formula; space group; functional; crystal density [g/cm³]; ΔE vs. competing phases [meV per atom]
Cd(OH)2·H2O; Cmc2_1; r2SCAN+D3; 3.91; 23